| Formula | Space group | System | Theory | Remark | Result | lab value |
|---|---|---|---|---|---|---|
| TiPd3Zn2 | P4/mmm | - | MACE-MPA-0 (machine-learned potential) | - | second-order elastic constant C44 71.61 GPa; ν (Hill average) 0.331; aggregate compressional wave velocity V_P 4.708 km s⁻¹; polycrystalline transverse sound velocity 2.367 km s⁻¹; θ_D from the mean sound velocity 320.4 K | - |
| zinc silicon nitride | R3m | - | PET-OMat-S+D3(BJ) (machine-learned potential) | - | second-order elastic constant C44 75.59 GPa; ν (Hill average) 0.274; aggregate compressional wave velocity V_P 7.861 km s⁻¹; polycrystalline transverse sound velocity 4.386 km s⁻¹; θ_D from the mean sound velocity 664.1 K | - |
| iron | Fm-3m | at 2.5 GPa | DFT-PBEsol | doubtful | second-order elastic constant C44 284.4 GPa; ν (Hill average) 0.249; aggregate compressional wave velocity V_P 7.952 km s⁻¹; polycrystalline transverse sound velocity 4.599 km s⁻¹; θ_D from the mean sound velocity 710.5 K | Fe (Im-3m) at ambient pressure: longitudinal speed of sound 5900 m/s (298 K), transverse speed of sound 3224 m/s, or 3.224 km/s (293 K), Debye temperature 460 K (298 K, calorimetric, from heat capacity); Fe (α) at ambient pressure: Poisson's ratio 0.29 (298 K, isotropic solid) |
| Ga6N5As | P31m | - | GFN1-xTB (tight binding) | - | second-order elastic constant C44 37.68 GPa; ν (Hill average) 0.268; Vickers hardness H_V from an empirical formula 6.971 GPa; aggregate compressional wave velocity V_P 5.176 km s⁻¹; polycrystalline transverse sound velocity 2.915 km s⁻¹; θ_D from the mean sound velocity 397.3 K | - |
| ScIn3Ga2N6 | P3m1 | - | MACE-MPA-0+D3(BJ) (machine-learned potential) | - | second-order elastic constant C44 38.88 GPa; ν (Hill average) 0.324; aggregate compressional wave velocity V_P 5.674 km s⁻¹; polycrystalline transverse sound velocity 2.893 km s⁻¹; θ_D from the mean sound velocity 400.4 K | - |
| In2Al2AsBi3 | P3m1 | - | PET-MAD-S 1.6+D3(BJ) (machine-learned potential) | - | second-order elastic constant C44 17.76 GPa; ν (Hill average) 0.296; aggregate compressional wave velocity V_P 3.429 km s⁻¹; polycrystalline transverse sound velocity 1.846 km s⁻¹; θ_D from the mean sound velocity 192.9 K | - |
| AuAg2In | P4/mmm | - | PET-OMAD-S (machine-learned potential) | - | second-order elastic constant C44 24.91 GPa; ν (Hill average) 0.394 | - |
| LaAgSeS | P3m1 | - | SevenNet-0 (machine-learned potential) | - | second-order elastic constant C44 9.21 GPa; ν (Hill average) 0.360 | - |
| TiV2MoO6 | R3 | - | DFT-PBEsol | - | second-order elastic constant C44 126.3 GPa; maximum spin magnetic moment on a single atom 1.259 Bohr magnetons; ν (Hill average) 0.375; aggregate compressional wave velocity V_P 7.273 km s⁻¹; polycrystalline transverse sound velocity 3.257 km s⁻¹; θ_D from the mean sound velocity 509.5 K | - |
| Mg4AsSe2Cl | I4/mmm | - | PBE0 | - | second-order elastic constant C44 36.64 GPa; frequency of the highest optical mode at Γ in the computed cell 279.5 1/cm; ν (Hill average) 0.241; aggregate compressional wave velocity V_P 5.212 km s⁻¹; polycrystalline transverse sound velocity 3.046 km s⁻¹; θ_D from the mean sound velocity 366.5 K | - |
| Mo3Ru2Cu | P4/mmm | - | PET-MAD-S 1.6 (machine-learned potential) | - | second-order elastic constant C44 123.9 GPa; ν (Hill average) 0.334; aggregate compressional wave velocity V_P 5.575 km s⁻¹; polycrystalline transverse sound velocity 2.785 km s⁻¹; θ_D from the mean sound velocity 383.0 K | - |
| NaMgAgF6 | P312 | - | SevenNet-l3i5 (machine-learned potential) | - | second-order elastic constant C44 15.68 GPa; ν (Hill average) 0.295; aggregate compressional wave velocity V_P 3.957 km s⁻¹; polycrystalline transverse sound velocity 2.132 km s⁻¹; θ_D from the mean sound velocity 293.1 K | - |
| NbCoSi | F-43m | - | DFT-r2SCAN | - | second-order elastic constant C44 116.9 GPa; ν (Hill average) 0.262; aggregate compressional wave velocity V_P 7.317 km s⁻¹; polycrystalline transverse sound velocity 4.155 km s⁻¹; θ_D from the mean sound velocity 562.7 K | - |
| Mg2CdZn3S6 | P3m1 | - | MACE-MPA-0+D3(BJ) (machine-learned potential) | - | second-order elastic constant C44 14.82 GPa; ν (Hill average) 0.361; aggregate compressional wave velocity V_P 5.101 km s⁻¹; polycrystalline transverse sound velocity 2.376 km s⁻¹; θ_D from the mean sound velocity 287.0 K | - |
| YCuGa5 | P4/mmm | - | SevenNet-l3i5 (machine-learned potential) | - | second-order elastic constant C44 24.36 GPa; ν (Hill average) 0.370; aggregate compressional wave velocity V_P 3.988 km s⁻¹; polycrystalline transverse sound velocity 1.810 km s⁻¹; θ_D from the mean sound velocity 230.9 K | - |
| Pb2GeSn | R-3m | - | PET-MAD-S 1.6 (machine-learned potential) | - | second-order elastic constant C44 13.26 GPa; ν (Hill average) 0.334; aggregate compressional wave velocity V_P 2.941 km s⁻¹; polycrystalline transverse sound velocity 1.469 km s⁻¹; θ_D from the mean sound velocity 149.6 K | - |